crystal & symmetry & functional & mean interband ε2 from 800 to 2500 nm \\
\hline
CaHfCu$_{4}$Al$_{2}$ & P$\bar{6}$m2 & r2SCAN meta-GGA & 27 \\
TaNiRuRh & Pmmm & r2SCAN meta-GGA & 37 \\
Nb$_{2}$MoSb & Ama2 & r2SCAN meta-GGA & 40 \\
Sr2ZrPd3Sb4 & P-4m2 & r2SCAN meta-GGA & 13 \\
Sc$_{2}$HfRh$_{5}$Si$_{2}$ & P4/mbm & r2SCAN meta-GGA & 28 \\
FePt$_{3}$ & Cmmm & r2SCAN meta-GGA & 50 \\
hexagonal CeRu3Si2 & P6/mmm & r2SCAN meta-GGA & 39 \\
CaIr$_{2}$Al$_{9}$ & I4$_{1}$/amd & r2SCAN meta-GGA & 39 \\
Sc$_{2}$Zr$_{5}$Al & Amm2 & r2SCAN meta-GGA & 53 \\
Ag$_{7}$Au$_{3}$Sb & P3m1 & r2SCAN meta-GGA & 55 \\
Ca$_{2}$LaMg$_{5}$ & I4/mmm & r2SCAN meta-GGA & 38 \\
Ta$_{3}$W$_{2}$ & I4/mmm & r2SCAN meta-GGA & 25 \\
HfCuZnSn & Pmmm & r2SCAN meta-GGA & 19 \\
Ti$_{2}$NbMn & P4/mmm & r2SCAN meta-GGA & 41 \\
Hf$_{2}$PtCu$_{3}$ & P4mm & r2SCAN meta-GGA & 21 \\
Ca$_{3}$HfZr$_{2}$As$_{6}$ & C2/m & r2SCAN meta-GGA & 11 \\